DFT results

## amorphous In-Zn oxide (In:Zn = 2:1), Zn atom (bonded to 4 O; 3.80 Å from the defect) at an O vacancy holding one H (charge -1; as H on metal; the missing O was bonded to 4 In; nearest metals In at 2.0 Å, In at 2.2 Å, In at 2.3 Å, In at 2.6 Å and Zn at 3.5 Å)
r2SCAN meta-GGA results
remark: such values missed their lab check; a learned potential made the glass; it may ionize in a larger cell; metals trap two of the electrons, and in HSE06 such forms are almost never as stable as charge +1
⁶⁷Zn NMR quadrupolar coupling parameter C_Q: 19.2 MHz
EFG asymmetry parameter η: 0.18

## monoclinic ZrO<sub>2</sub> of space group P21/c doped with La at a 6.25% cation-site fraction and Cl at a 3.12% anion-site fraction, stress-free, one quasi-random Zr30La2O62Cl2 cell
r²SCAN+rVV10 results
β angle: 98.4 °
volume per cation site: 35.97 Å³

## corundum (aluminum(III) oxide), nitrogen-silicon pair (NO–SiAl), charge -1, spin 1/2, about C1 symmetry, nucleus: Si with 1 N at 1.68 Å and 2 O at 1.76 to 1.77 Å, part of the defect and with the most spin
r²SCAN on HSE06 geometries results
remark: this charge is never the stable one; the isotropic part lacks core polarization
isotropic hyperfine constant a(²⁹Si): -2048 MHz
silicon-29 dipolar hyperfine coupling constant (A∥ − A<sub>iso</sub>)/2: -58.1 MHz

## diamond-cubic Ge (Fd-3m), Bi on Ge's site next to Bi on Ge's site, in its lowest form at each charge
HSE06 hybrid DFT results
remark: the pair may not be bound
minimum principal component of the elastic dipole tensor, charge state +2, Fermi level at the valence band maximum (positive for expansion): 14.5 eV
middle of the three eigenvalues of the elastic dipole P, charge state q = +2, Fermi level pinned at the VBM, P > 0 for expansion: 16.3 eV
largest principal elastic dipole component, q = +2, Fermi level referenced to and set at the VBM (positive sign for lattice dilation): 16.3 eV

## reaction Ni(CH2CHCH2)(Cp)* → Ni(CH2CCH2)(Cp)* + H* on Ni-terminated δ-Ni2Si(100) (axes b < a < c) precovered with 22.9 Ni per nm², 1.05 nm² cell
harmonic transition-state theory on r²SCAN+rVV10//rev-vdW-DF2 results
remark: the same calculation in rev-vdW-DF2 missed its lab check on clean surfaces' barriers; may include the slab's own magnetism; the program warned about an electronic state; may be too fast, as any rise to the separated fragments isn't counted
log10 of the reactive sticking coefficient at 300 °C: 0.0

## bare monoclinic HfO2(001), surface Hf atom (bonded to 6 O, and to Cl of the adsorbate; 1.1 Å below the adsorbate-free surface's top heavy atom) beside intact adsorbed BCl3, coverage 0.95 per nm²
r²SCAN+rVV10 results
remark: the surface is metastable, as it has a lower form; at best metastable, as a reacted form is lower; a bond of the surface opens
minimum Hf–O bond length: 1.99 Å
longest Hf–O bond: 2.55 Å
Hf–Cl bond length to the adsorbate: 3.09 Å

## (001)-(2×1) surface of Si, clean away from the reaction site, reaction SiH2Cl* → SiH2* + Cl* (decomposition of an adsorbed fragment; the group's Cl moves to a surface Si atom that is three or more bonds from its site, and its Si atom bonds to a surface Si atom that is two bonds from its site) at the two atoms of one dimer (Ge-SiH2Cl and Ge-Cl), 2.36 nm² cell
HSE06-D3(BJ)//r²SCAN+rVV10 results
remark: not checked against measurements; a state with two lone dangling bonds may have a lower, spin-polarized form; the reference surface relaxed to a lower form
net energy change on reaction, ΔE: -0.53 eV

## Ta(NtBu)(NEt2)3 adsorbed on Si(111), with one CH3 on each top Si atom, coverage 0.65 per nm², intact
r²SCAN+rVV10 results
remark: not checked against measurements
adsorption energy, negative when adsorption is favourable: -0.81 eV